Calculated properties

Ni2CrOsO6 (nickel chromium osmium oxide) in R-3 | r²SCAN+U | crystallographic density D_x: 7.37 g/cm3 | decomposition energy (negative if stable): 77 meV/atom
TlNi2Te3 (thallium nickel telluride) in P-3m1 | r²SCAN+rVV10 | E_form: -0.3 eV per atom
Cu-Al-Sn compound CuAlSn2 in Cmmm | r2SCAN | E_form: 0.0 eV per atom
Hg4SiO4 in P-1 | r²SCAN+rVV10 | crystallographic density D_x: 9.44 g/cm3 | decomposition energy (negative if stable): 35 meV/atom | cohesive energy per atom: 3.34 eV per atom
Li2(OH)Cl (lithium hydroxide chloride) in Pnma, (001) facet | r2SCAN | surface formation energy: 0.3 J/m^2
ZnRb5GeBr3 in C2/c | r2SCAN | E_form: -1.2 eV per atom
Zr3O (zirconium oxide) in R-3c, (10-10) facet | r2SCAN | E_vac − E_F: 3.1 eV
V-Cu compound VCu in Pbcm | PBEsol | computed energy band gap: 0.0 eV
GaCu5O3S in P-3m1 | r²SCAN+rVV10 | E_form: -0.7 eV per atom
Ba2MgIrO6 in P63mc | r2SCAN | E_form: -2.3 eV per atom
Mn2Hf3MoN3 (manganese hafnium molybdenum nitride) in P4/mmm | PBEsol+DMFT at 600 K, paramagnetic | mass renormalisation factor within DMFT: 1.97 | linear specific-heat coefficient γ (DMFT, per f.u.): 31.5 mJ/(mol K²) | DMFT local moment μ_loc (instantaneous): 2.13 μ_B | local magnetic moment at long times in dynamical mean-field theory: 0.92 μ_B | paramagnetic DMFT band gap: 0.0 eV
BiMnF6 (bismuth manganese fluoride) in P-1 | r²SCAN+U+rVV10 (remark: the magnetic order is undecided) | largest atomic magnetic moment: 3.32 μ_B | μ_0M: 0.45 T | energetic preference for ferromagnetism over the lowest-lying alternative ordering: 0.0 meV per magnetic atom
Ba2V5As5 (barium vanadium arsenide) in I4/m | linear response in PBEsol | electron-phonon mass enhancement parameter λ: 0.43
TiTaN (titanium tantalum nitride) in P3m1 | r²SCAN+DMFT at 600 K, paramagnetic | mass renormalisation factor within DMFT: 1.07 | DMFT local moment μ_loc (instantaneous): 1.47 μ_B | paramagnetic DMFT band gap: 0.0 eV
Cu3Au-type Pt3Ti, H_i defect | r2SCAN | E_b of one added H atom: -1.05 eV | change in cell volume induced by one extra hydrogen atom: 4.5 Å3 | difference in total cell magnetic moment (with minus without one interstitial H atom): 0.00 μ_B
CdK4AsP in P2_1/m | r2SCAN | V/N: 37 Å³ per atom
Ca5Bi3 in P63/mcm | HSE06 | computed energy band gap: 0.0 eV
Ti2Se5 (titanium selenide) in P-1 | r²SCAN+rVV10 | V/N: 22 Å³ per atom
CoTi2WN5 (cobalt titanium tungsten nitride) in Cmme | r2SCAN (remark: the magnetic order is undecided) | largest atomic magnetic moment: 1.83 μ_B | μ_0M: 0.21 T | unsigned degree of spin polarisation at E_F: 42 % | energetic preference for ferromagnetism over the lowest-lying alternative ordering: 2 meV per magnetic atom
AgCuHgSiS4 in I-4 | HSE06 | computed E_g^dir: 1.46 eV
Co-Ti-In compound Co2TiIn in P6_3/mmc, (11-21) facet | r2SCAN | surface formation energy: 1.9 J/m^2
NiMnS2 (nickel manganese sulfide) in Pnnm | r²SCAN+rVV10 | crystallographic density D_x: 4.83 g/cm3 | decomposition energy (negative if stable): 23 meV/atom | cohesive energy per atom: 4.41 eV per atom
NiAs2S4 in C2/m | r²SCAN+rVV10 | V/N: 21 Å³ per atom
Nb2Mn4Si5 (niobium manganese silicide) in Ibam | PBEsol | magnetic moment per atom: 0.0 Bohr magnetons per atom